Calculated properties

Calculations on Ga at the Si site near the Si₃N₄-on-Al₀.₂₅Ga₀.₇₅N polar-face interfaces (5.0 Å into the amorphous Si3N4 from interface 2, the N face, (000-1), of Al0.25Ga0.75N against Si3N4, at a site bonded to 4 N) with HISS (remark: one site in one model; shallow levels aren't counted) yield a lowest-energy charge state with the Fermi level at the Al₀.₂₅Ga₀.₇₅N valence band edge of 0.00 e and a q(E_F = E_CBM), Al₀.₂₅Ga₀.₇₅N of -1 e.
With r²SCAN, we obtain for an O vacancy in the near-interface region of SiO₂ on polar-face Al₀.₂₅Ga₀.₇₅N (1.0 Å inside a-SiO₂, from interface 1, the metal face (0001) of Al₀.₂₅Ga₀.₇₅N against SiO₂) (remark: one site in one model; shallow levels aren't counted; includes a wider rearrangement of the stack) a lowest-energy charge state with the Fermi level at the Al₀.₂₅Ga₀.₇₅N valence band edge of 2 e.